Within HISS, a carbon atom occupying an oxygen lattice site paired with an interstitial hydrogen atom in monoclinic hafnia (O sublattice position coordinated by 4 Hf atoms, mean separation 2.20 Å, total spin magnetization 1 μB (charge state 0), 0 μB (charge state -1), metastable state of the 0 defect) (remark: one charge is never the lowest (negative U); such values missed their lab check) is found to have a Franck–Condon relaxation energy in charge state 0 after a vertical transition from charge state -1 of 1.12 eV, a Huang–Rhys factor in charge state 0, starting from the geometry of charge state -1 of 29, an effective phonon energy ħΩ in charge state 0, along the 0/-1 configuration coordinate of 33 meV, a Franck–Condon relaxation energy in charge state -1 after a vertical transition from charge state 0 of 1.16 eV, a Huang–Rhys factor in charge state -1, starting from the geometry of charge state 0 of 29 and an effective phonon energy ħΩ in charge state -1, along the 0/-1 configuration coordinate of 35 meV.